Computed values

crystal; symmetry; lab value; method; result
nitrogen(III) oxide; No. 19; -; r2SCAN+rVV10; bulk elastic modulus 10 GPa
spinel zinc thiochromite; -; -; r2SCAN meta-GGA; "sulfur electric field gradient (EFG) asymmetry parameter 0.00; S quadrupolar coupling magnitude 5.19 MHz; position of the highest-frequency peak in the sulfur NQR spectrum 2.60 MHz"
CaBeCl4; I41/amd; -; r2SCAN meta-GGA; "effective hole mass parallel to the ab plane 2.5 m₀; effective mass of holes in the c direction 4.4 m₀"
chromium disulfide; No. 227; -; r2SCAN meta-GGA; "shear modulus of elasticity 19.2 GPa; elastic modulus 51.0 GPa; Poisson ratio 0.33; D_calc 3.53 g/cm3; bulk modulus −V(∂P/∂V) 49.2 GPa; universal anisotropy factor AU 0.02"
FeIrGa; No. 189; -; r2SCAN meta-GGA; "unscreened plasma frequency 3.93 eV; Fermi velocity vF (rms) 4.81 ×10⁵ m/s; product of resistivity and mean free path 17.3 ×10⁻¹⁶ Ω m²; minimum plasma frequency 3.79 eV; largest intraband plasma frequency 4.20 eV; ρλ product along the best axis 12.0 ×10⁻¹⁶ Ω m²"
BaCu₂Sn₂; No. 12; -; r2SCAN meta-GGA; "Ba-5d N(EF) per eV per Ba atom 0.50; Cu-3d N(EF) per eV per Cu atom 0.10; Sn-5s N(EF) per eV per Sn atom 0.046; Sn-5p N(EF) per eV per Sn atom 0.53"
Cr₂BrCl₃; No. 6; -; r2SCAN+U+rVV10; effective mass of electrons 1.90 m₀
Ni6AlSi; P4/mmm; -; r2SCAN meta-GGA; "EFG Vzz (Al) -0.14 ×10²¹ V/m²; aluminum electric field gradient (EFG) asymmetry parameter 0.00; Al quadrupolar coupling magnitude 0.483 MHz; position of the highest-frequency peak in the aluminum NQR spectrum 0.145 MHz; EFG Vzz (Si) -0.17 ×10²¹ V/m²; silicon electric field gradient (EFG) asymmetry parameter 0.00"
K₂Ag₂MgBr₆; No. 12; -; r2SCAN+rVV10; "electron effective mass along b 0.31 m₀; effective electron mass at 10° to the a direction 0.39 m₀; electron effective mass me* at 10° from the (001) normal 0.46 m₀"
AgCd₂InS₄; No. 8; -; r2SCAN+rVV10; "m*h,b 0.33 m₀; effective mass of holes in the c direction 3.0 m₀; mh* (⊥ bc plane) 27 m₀"
MgZr₃Cu₄; No. 139; -; r2SCAN meta-GGA; "log-log slope of magnetic moment versus volume 0.94; bulk modulus −V(∂P/∂V) 115 GPa"
Mg5Au2Ge; Pbam; -; r2SCAN meta-GGA; "avg. Bader charge (Mg) 1.55 e; avg. Bader charge (Au) -2.58 e; avg. Bader charge (Ge) -2.58 e"
Ca₆AuSb₂; No. 189; -; r2SCAN+rVV10; "unscreened plasma frequency 1.65 eV; Fermi velocity vF (rms) 5.00 ×10⁵ m/s; product of resistivity and mean free path 100 ×10⁻¹⁶ Ω m²; minimum plasma frequency 0.45 eV; largest intraband plasma frequency 2.78 eV; ρλ product along the best axis 37.4 ×10⁻¹⁶ Ω m²"
CsNpOsO₆; No. 74; -; r2SCAN meta-GGA; "Np-projected spin moment magnitude from a calculation with spin-orbit coupling 0.96 μB; Os-projected spin moment magnitude from a calculation with spin-orbit coupling 0.91 μB; total ms (with SOC) 0.07 μB per formula unit"
Hf₂ZrC₃; No. 164; -; r2SCAN meta-GGA; "lightness (L*) 71; colour parameter a* 1; CIELAB b* 4; C* 4"
CrSi2; Fddd; CrSi2 (C40, P6222): hole mass = 5 m_e (along c), hole mass = 3 m_e (in the basal plane); r2SCAN meta-GGA; "effective mass of holes in the c direction 0.61 m₀; m*h,b 1.8 m₀; a-axis hole effective mass 3.9 m₀"
C₁₃H₁₀O₃; No. 2; -; r2SCAN+rVV10; "electron effective mass me* at 14° from the (001) normal 4.7 m₀; effective mass of electrons at an angle of 18° to [11̄0] 17 m₀; effective mass of electrons at an angle of 14° to [110] 34 m₀"
ZnIrTeO6; P-31c; -; r2SCAN meta-GGA; average volume per atom 11 A^3/atom
AgIBr₂; No. 12; -; r2SCAN+rVV10; theoretical smallest direct gap including spin–orbit coupling (SOC) 0.68 eV
C13H8ClNO3; P-1; -; r2SCAN+rVV10 shifted to the HSE06 gap; "refractive index at 589 nm nearly normal to the bc plane 1.54; n at 589 nm along the indicatrix axis 40° from the crystallographic c axis 2.07; n at 589 nm along the indicatrix axis 51° from the crystallographic c axis 2.32"
ScGa; No. 221; -; r2SCAN meta-GGA; "interband contribution to ε2 at 0.5 eV 12; interband contribution to ε2 at 0.75 eV 16; interband contribution to ε2 at 1 eV 23; interband contribution to ε2 at 1.25 eV 45; interband contribution to ε2 at 1.5 eV 39; interband contribution to ε2 at 2 eV 26"
HgIn₂HfBr₆; No. 1; -; r2SCAN+rVV10; "number of electrons in occupied 5d states per Hg atom 10; barycentre of the filled part of the Hg 5d band referenced to the valence band edge Ev -5.93 eV; number of electrons in occupied 5s states per In atom 1.8; barycentre of the filled part of the In 5s band referenced to the valence band edge Ev -3.35 eV; number of electrons in occupied 5p states per In atom 1.1; number of electrons in occupied 5d states per Hf atom 2.5"
SrNbSi₂O₇; No. 5; -; r2SCAN meta-GGA; "Pugh's ratio B/G 2.25; longitudinal sound velocity vL 7.41 km s⁻¹; transverse speed of sound 3.92 km s⁻¹; average elastic wave velocity vm 4.38 km s⁻¹; θ_Debye 560 K; minimum lattice thermal conductivity κ_min 1.6 W m-1 K-1"
tetragonal spinel copper manganite; -; -; HSE06 hybrid DFT; "highest Mn on-site moment magnitude within atom-centered spheres 3.35 μB; highest Cu on-site moment magnitude within atom-centered spheres 0.69 μB"